Simulation summary

Cr<sub>3</sub>Pt<sub>2</sub>Au<sub>3</sub> (Cmmm, #65)
functional: PET-OMat-S (machine-learned potential)
remark: not the ground state
shear modulus (Hill average): 47.23 GPa
Young's modulus (Hill average): 127.7 GPa
highest zone-centre vibration of the computed cell: 234.2 cm⁻¹
energy of mixing from Cr3Pt5 and Cr3Au5 in the Cmmm structure: 42.04 meV/atom
Poisson's ratio (Hill average): 0.352
longitudinal speed of sound in a polycrystal: 3.763 km/s

Cu<sub>9</sub>Al<sub>2</sub>In (Immm, #71)
functional: PET-OMat-S (machine-learned potential)
shear modulus (Hill average): 33.76 GPa
Young's modulus (Hill average): 92.84 GPa
highest zone-centre vibration of the computed cell: 295.0 cm⁻¹
energy of mixing from Cu3Al and Cu3In in the Fm-3m structure: 1.977 meV/atom
Poisson's ratio (Hill average): 0.375
longitudinal speed of sound in a polycrystal: 4.627 km/s

Sr2GaSiN (P21/m)
functional: r²SCAN
shear modulus (Hill average): 37.39 GPa
Young's modulus (Hill average): 91.36 GPa
Poisson's ratio (Hill average): 0.222
longitudinal speed of sound in a polycrystal: 5.040 km/s
transverse speed of sound in a polycrystal: 3.014 km/s
elastic Debye temperature: 348.4 K

La<sub>3</sub>Pt<sub>4</sub>Zn<sub>3</sub>Cd (Cm, #8)
functional: PET-OMAD-S (machine-learned potential)
shear modulus (Hill average): 16.80 GPa
Young's modulus (Hill average): 47.58 GPa
highest zone-centre vibration of the computed cell: 185.1 cm⁻¹
energy of mixing from La3Pt4Zn4 and La3Pt4Cd4 in the Immm structure: 2.420 meV/atom
Poisson's ratio (Hill average): 0.416
longitudinal speed of sound in a polycrystal: 3.252 km/s